Simulation summary

- Al₂Sr₃O₆ in R3̄: HSE06 volume per atom 15 A^3/atom